Computed values

Compound & Symmetry & Case & Functional & Remark & Surface energy per unit area [J m⁻²] \\
\hline
orthorhombic Ti₂TaO₂N (120) surface & Amm2 & - & PBEsol & - & 2.11 \\
orthorhombic V₃NiO (131) surface & Cmcm & - & r²SCAN & perhaps lowered by a distortion & 1.91 \\
tetragonal Cs₄(NH₂)₂S (201) surface & P4/mbm & - & r2SCAN+rVV10 & - & 0.06 \\
B2 osmium monosilicide (110) surface & - & - & r²SCAN & - & 1.89 \\
half-Heusler MnPtSb (331) surface & - & - & r²SCAN & - & 1.13 \\
orthorhombic LaOsO₃ (001) surface & Pnma & - & r²SCAN & - & 0.99 \\
monoclinic HoNi₆Pt₂₄Pb (100) surface & Pm & - & r²SCAN & - & 1.65 \\
orthorhombic OsAlSb (100) surface & Cmce & - & r2SCAN+rVV10 & - & 1.14 \\
tetragonal NaGdTiO₄ (001) surface & P-42₁m & - & r²SCAN & - & 0.46 \\
tetragonal Nb₇Mo₂O₉ (100) surface & P4/mmm & - & r²SCAN & - & 1.73 \\
trigonal CaAs₂O₆ (10-12) surface & P-31m & - & r2SCAN+rVV10 & - & 1.13 \\
orthorhombic Ca₅Y₄Ge₁₀ (010) surface & Cmmm & - & r²SCAN & - & 0.53 \\
Cu6Al19S32 & P-42m & (101) surface & r²SCAN & - & 0.64 \\
trigonal Mg₂Zn (11-24) surface & P-3 & - & r²SCAN & - & 0.79 \\
TlPa3O8 & P-3m1 & (0001) surface & r2SCAN+rVV10 & - & 0.32 \\
orthorhombic Cr₂GeO₆ (010) surface & Cmmm & - & r²SCAN & - & 1.14 \\
NdSI & Pca21 & (010) surface & r2SCAN+rVV10 & - & 0.36 \\
KGa9Sn2O16 & R-3m & (0001) surface & r²SCAN & may be polar & 0.45 \\
NaCa3AlAs2Se2 & P21/c & (10-2) surface & r2SCAN+rVV10 & - & 0.61 \\
orthorhombic ThNiGe₂ (131) surface & Cmcm & spin polarisation off & r²SCAN & - & 1.11 \\
monoclinic Se₂S (310) surface & C2 & - & r²SCAN & - & 0.07 \\
hexagonal HoScOs₄ (10-12) surface & P6₃mc & - & r²SCAN & - & 2.36 \\
magnesiochromite (magnesium chromite) & - & (311)-oriented surface & r²SCAN & - & 2.03 \\
cubic Zn₈Se₇S (331) surface & F-43m & - & r²SCAN & - & 0.58 \\
cubic Li₃LaN₂ (321) surface & Ia-3 & - & r²SCAN & may be polar & 0.94 \\
Fe3Al4 & C2/m & (20-1) surface & r²SCAN & - & 1.91 \\
orthorhombic Na₄Li₃Ba₈AgTe₈F₈ (010) surface & Pmm2 & - & r2SCAN+rVV10 & - & 0.71 \\
Ca2Ru2Al2B & I4/mmm & (001) surface & r²SCAN & - & 0.49 \\
orthorhombic lithium imide (201) surface & Pnma & - & r²SCAN & - & 0.53 \\
triclinic Zn₁₂AuHf₁₁O₃₆ (-212) surface & P1 & - & r²SCAN & - & 1.31 \\
cubic Hf₂CO (110) surface & Fd-3m & - & r²SCAN & - & 2.03 \\
SrZn3Ti4O12 & Im-3 & (211) surface & r²SCAN & - & 1.28 \\